Simulation summary

r2SCAN meta-GGA run on Nb4MoW3B4 in Cm finished: heat of formation = -0.6 eV per atom